Simulation summary

optB88-vdW run on CuInCl4 in C2/m, #12 (remark: without LO-TO splitting) finished: top zone-centre optical mode = 279 1/cm
GGA-PBEsol run on Na2CdSnSSe3 in Cm, #8 (remark: without LO-TO splitting) finished: top zone-centre optical mode = 320 1/cm